an O vacancy with added N near the interface of amorphous ZrO2 on amorphous Al2O3, 0.1 Å into the amorphous Al2O3 from interface 1 by DFT-HSE06 (remark: one site in one model; a metastable level; the glass itself may hold the carrier; this method missed its lab check) => (+3/+2) charge transition level above the a-ZrO2 VBM 0.88 eV